Computed values

crystal	space group	functional	D(E) averaged from about 0.2 eV below to about 0.2 eV above E_F [states/eV per atom]	average v_F [10⁵ m/s]
Sc-Pt-Cd compound ScPtCd	I4mm	rev-vdW-DF2	0.326	5.417